Simulation summary

crystal, symmetry, method, result
Ga3AsTeSe2, "Cm, monoclinic", HSE06 with spin-orbit coupling, spin splitting at the bottom of the conduction band with the HSE06 hybrid functional 6 meV; HSE06 k-linear spin-splitting coefficient at the CBM 0.471 eV Å; HSE06 Rashba fraction of the CBM spin texture 99 %; single-axis share of the spin texture at the conduction band minimum in HSE06 58 %; overall single-axis fraction of the CBM spin texture (HSE06) 58 %; HSE06 VBM valley splitting 0.000 meV
CsBaBi2, "C2/m, monoclinic", r2SCAN meta-GGA, V/N 47.1 Å³ per atom
Ca2Bi2Se5, "P-3m1, trigonal", HSE06 hybrid DFT, V/N 29.2 Å³ per atom
Sr22Nb10O47, "P1, triclinic", r2SCANh, clamped-ion dielectric permittivity ε(∞) 3.54; lowest optical phonon frequency at Γ 18 cm-1; max. Gamma-point phonon frequency (incl. LO/TO splitting) 869 cm-1